Simulation summary

Calculations on Cu₂PS₅ (P1, no. 1) with r2SCAN+rVV10 shifted to the HSE06 gap yield a refractive index at 589 nm (at 23° from c) of 1.07, a refractive index at 589 nm (at 27° from b) of 1.93 and a refractive index at 589 nm (at 62° from a) of 2.07.

Calculations on C₁₄H₁₅NO₅S (Cc, no. 9) with r2SCAN+rVV10 shifted to the HSE06 gap yield a refractive index at 589 nm (at 23° from c) of 1.58, a refractive index at 589 nm (along b) of 1.86 and a refractive index at 589 nm (at 63° from a) of 2.08.